According to r2SCAN+SOC, a neutral Hf-site vacancy (4-fold site) in Hf5Pt3 (I4/mcm, No. 140) (32-atom supercell, Hf-rich conditions) (remark: doubtful: it includes the strain energy of another functional's geometry) has an E_f of 1.7 eV. At the DFT-LDA level, BaIrPtGa2(100) (P4/nmm, No. 129) (t_film = 10.9 Å) shows a calculated band gap E_g of 0.0 eV. According to HSE06 hybrid DFT, Fe2Co3(0001) (R-3m, No. 166) (t_film = 4.0 Å) (remark: doubtful: it includes the strain energy of another functional's geometry) has a surface energy of 2.5 J m⁻². At the HSEsol level, K2CuIrH6 (P-3m1, No. 164) shows a calculated band gap E_g of 3.2 eV. At the r2SCAN meta-GGA level, Mg2Ge2PSb2As (C2) shows an average electron effective mass of 0.11 mₑ. According to DFT (PBEsol), a Sn-on-Al substitution in Hf2WAl3 (R-3m, No. 166) (1/12 substitution) has a substitution energy of 0.7 eV. According to r2SCAN meta-GGA, a neutral Si-site vacancy (site 8 of 8) in SiGe (R3m, No. 160) (48-atom supercell, Si-rich conditions) (remark: doubtful) has an E_f of 2.8 eV. According to PET-OMat-S (machine-learned potential), a neutral Cs vacancy in Cs2AsBr5 (I4mm) (32-atom cell, from the pure elements) has an E_f of 3.9 eV.